crystal, symmetry, case, method, remark, result
(010)-oriented AlZnZr2 surface, No. 38, 10.1 Å thick layer, HSE06 hybrid DFT, -, calculated E_gap 0.00 eV
Co2Ge3O8, C2/m, "(110) surface, 14.7 Å film", HSE06 hybrid DFT, -, magnetization M 0.46 μ_B/atom
rhombohedral MoS2, -, "vanadium substitutional on Mo, site fraction 1/12", PET-OMat-S+D3(BJ) (machine-learned potential), -, energy of substitution -0.14 eV
In2Au4Pd, No. 65, -, r2SCAN meta-GGA, -, a-axis lattice constant 7.757 Å; unit-cell edge length b 8.670 Å; cell parameter along the c axis 4.022 Å
Sn2Ti2Sc2N, No. 139, -, r2SCAN meta-GGA, -, average volume per atom 18.5 Å3/atom
Ge3AsP2, No. 12, "isolated sheet, 2 layers thick", rVV10, -, E_vac − E_VBM 5.21 eV
Ga4Mg2Ca3, No. 12, -, MACE-MPA-0 (machine-learned potential), -, isotropic shear modulus μ (Hill approximation) 18.32 GPa; Young's modulus E in the Hill approximation 46.53 GPa; ν (Hill average) 0.270; polycrystalline longitudinal sound velocity 4.158 km s⁻¹; isotropic aggregate V_S 2.336 km s⁻¹; elastic-constant Debye temperature T_D 266.1 K
NiAs-type CoSb, No. 194, "Bi substitutional on Sb (BiSb), site fraction 1/16", r2SCAN+SOC, doubtful: it includes the strain energy of another functional's geometry, energy of substitution 0.97 eV
AgLaO, No. 129, "Au substitutional on Ag (AuAg), site fraction 1/8", r2SCAN+rVV10, -, energy of substitution -0.85 eV
SnZr2, No. 129, "Ga substitutional on Sn (GaSn), site fraction 1/8", r2SCAN meta-GGA, -, density of states within about 0.4 eV of the Fermi energy 0.787 states/eV per atom
Pb2CdSnTe4, P4mm, "(110) surface, 12.6 Å film", DFT-LDA, -, work function Φ 4.62 eV
Ga3Pd2Y3Ge, No. 189, -, DFT-LDA, -, density of states within about 0.2 eV of the Fermi energy 0.366 states/eV per atom
Y3AsTe2, No. 164, "neutral vacancy on the As sublattice (VAs), 54-site supercell, all Δμ = 0 relative to the elemental phases", WC, doubtful: it includes the strain energy of another functional's geometry, E_form 4.34 eV
LaIrGe2, -, "(001) film, about 9 Å thick, with Pt for the outermost Ir", GGA-PBEsol, -, average nearest-neighbor distance ⟨d_NN⟩ 2.646 Å; thickness d from the bottommost to the topmost atom 6.809 Å; nearest-neighbour distance from a substitution site to the rest of the slab 2.455 Å
BaPtIn3, P4/nmm, "(100) surface, 9.6 Å film", HSE12s, doubtful: it includes the strain energy of another functional's geometry, surface energy 0.72 J m-2
Sc2NiAl, P4/mmm, "(110) surface, 9.1 Å film", HSE06 hybrid DFT, -, density of states within about 0.2 eV of the Fermi energy 0.632 states/eV per atom
Lu2Te3, R-3, "(11-20) surface, 11.0 Å film", GGA-PBEsol, -, E_vac − E_VBM 5.49 eV
(10-10)-oriented AlMn2O6 surface, No. 162, 4.1 Å thick layer, r2SCAN meta-GGA, -, surface energy 2.41 J m-2
Al3Ni2Mn, -, "(110)-cut slab, thickness ≈ 8 Å", TM, -, work function Φ 4.76 eV
MoN, No. 194, "La substitutional on Mo (LaMo) (site 1 of 2), site fraction 1/16", r2SCAN meta-GGA, doubtful: it includes the strain energy of another functional's geometry, energy of substitution 0.77 eV
(010)-oriented Co6FeMn5 surface, No. 65, 6.0 Å thick layer, r2SCAN meta-GGA, -, density of states within about 0.2 eV of the Fermi energy 0.521 states/eV per atom; spin polarisation near the Fermi level -25.57 %; maximum spin magnetic moment on a single atom 3.695 μB
RhOsBa2O6, No. 148, -, MACE-MPA-0 (machine-learned potential), -, E_f -1.79 eV/atom
Al2Ga2B3P7, No. 8, "neutral vacancy on the B sublattice (VB) (site 1 of 3), calculated in a cell of 42 atoms", r2SCAN meta-GGA, "doubtful: the moment doesn't fit the electron count, so bands are partly filled on this k-mesh", calculated largest energy gap near the Fermi level 0.386 eV; calculated electronic gap between occupied and empty levels 0.000 eV
Ta5Nb2C7, R-3m, "Cl substituting for C (site 3 of 4), 14.3% Cl", HSE06 hybrid DFT, -, density of states within about 0.4 eV of the Fermi energy 0.236 states/eV per atom